According to DFT (PBEsol), GeSi₂C₂Sn (Cm) (remark: doubtful: it includes the strain energy of another functional's geometry) has a ΔEf of 0.33 eV per atom.